[PBEsol] AlCrIn₂O₆ (space group R3): C13 = 116.5 GPa, C33 = 229.2 GPa, C44 = 95.17 GPa, highest spin magnetic moment among all atomic sites = 2.495 Bohr magnetons, Poisson's ratio (Voigt–Reuss–Hill average) = 0.287
[HSE06] Cu₃Ni₄Co (space group P3m1), (11-20) face, 6.2 Å film: calculated band gap = 0.00 eV
[LDA] AlGa₅As₃Sb₃ (space group Pm), neutral Al-on-As antisite defect (site 2 of 3), 24-atom cell, from the pure elements (remark: doubtful: it includes the strain energy of another functional's geometry): defect formation energy = 1.74 eV
[HSE06] RhHfAs, (10-10) thin film, about 11 Å thick (on the ordered crystal's own axes), with Zr for the outermost Hf: work function Φ = 3.29 eV
[PET-MAD-S 1.6 (machine-learned potential)] Rh₃IrBa₄Sb₄F₄ (space group I-42m): volume = 22.8 Å^3/atom
[PBEsol] SnAu₂Ba (space group P6₃/mmc): density of states within about 0.4 eV of the Fermi energy = 0.501 states/eV per atom
[PBEsol] AlFe₅Mn₂ (space group I4/mmm): a = 3.864 angstrom, lattice constant c = 11.61 angstrom, mass per unit volume = 7.971 g/cm³, average nearest-neighbor distance = 2.389 angstrom, shortest interatomic distance = 2.367 angstrom
[MACE-MPA-0 (machine-learned potential)] Cu₃TiO₄ (space group Cm), (0 1 0) face, 7.3 Å film: E_surf = 0.47 J/m²